First-principles data

Q: What does r2SCAN give for Li5AlO4 (Pmmn) (at 600 K)?
A: The κL along a is 5.0 W/mK, the lattice thermal conductivity along [010] is 4.1 W/mK and the lattice thermal conductivity κl in the c direction is 4.5 W/mK.